Calculated properties

Task: estimate the DFT (PBE) result for a sheet of Hf3ZrS4Se4 in P3m1 (1 layer).
Answer: ionization potential 5.7 eV

Task: estimate the optB88-vdW result for the (100) facet of ordered NbAs0.5P0.5 in No. 44 (d_slab = 5.0 Å).
Answer: work function 4.8 eV

Task: estimate the r2SCAN meta-GGA result for Sn2Pb3Si3 in No. 156.
Answer: formation energy 0.4 eV per atom

Task: estimate the DFT (PBEsol) result for As substituting for Te (site 1 of 3) in a sheet of Hf2ZrSe3Te3 (11.1% As).
Answer: density of states within about 0.4 eV of the Fermi level 0.198 states/eV per atom

Task: estimate the DFT (PBEsol) result for the neutral Va_Ge defect (site 6 of 8) in Ge4Si3 in No. 8 (supercell size: 42 atoms, chemical potential limit: Ge-rich).
Answer: formation energy 2.2 eV

Q: What does DFT-LDA give for NiCu3 in No. 12?
A: The volume is 11 Å³ per atom.

Q: What does r2SCAN meta-GGA give for the (101) facet of beta-Cu2HgI4 in No. 121 (d_slab = 10.8 Å)?
A: The electron affinity is 4.1 eV.

Task: estimate the r2SCAN meta-GGA result for the (110) facet of zinc-blende CuCl in No. 216 (d_slab = 5.6 Å).
Answer: ionization potential 5.5 eV

Q: What does PBE+D3(BJ) give for MgZnCl4 in P2/m?
A: The lattice constant a is 5.818 Å, the lattice constant b is 3.584 Å, the lattice constant c is 6.203 Å, the density is 2.971 g/cm³, the mean distance to the nearest neighbour is 2.479 Å and the β of the conventional cell is 90.11 °.

Q: What does PET-OMat-S (machine-learned potential) give for RhMnS4 in No. 14?
A: The volume is 14 Å³ per atom.

Q: What does PBE+rVV10L give for an ultrathin sheet of 1T-Nb2CS2 in No. 164 (number of layers: 1)?
A: The work function is 5.5 eV.

Task: estimate the DFT-LDA result for the (010) facet of Pb5SSe2Te2 in No. 160 (d_slab = 8.8 Å) (remark: doubtful: it includes the strain energy of another functional's geometry).
Answer: surface energy 0.4 J/m²

Task: estimate the HSE06@PBE result for the (100) facet of ordered Ge0.5Si0.5O2 in No. 113 (d_slab = 6.5 Å).
Answer: electron affinity 5.1 eV

Task: estimate the DFT (PBEsol) result for the (11-20) facet of Ga2SbBi in No. 160 (d_slab = 8.9 Å) (remark: doubtful: it includes the strain energy of another functional's geometry).
Answer: surface energy 0.5 J/m²

Q: What does DFT (PBEsol) give for the neutral Va_S defect in defect chalcopyrite CdAl2S4 (calculated in a cell of 35 atoms)?
A: The mean outward shift of the defect site's first shell of neighbours is -0.368 Å and the largest shift of a host atom is 0.810 Å.

Task: estimate the DFT-LDA result for MoSeTe in No. 186.
Answer: mean electron effective mass 0.53 electron masses